Mg$_3$BeAl$_4$Si$_4$C$_9$ (Cmcm) by DFT-LDA -> average volume per atom 10.3 Å^3/atom
Co$_2$IrPt$_2$ (I4/mmm) by r2SCAN meta-GGA -> average volume per atom 13.4 Å^3/atom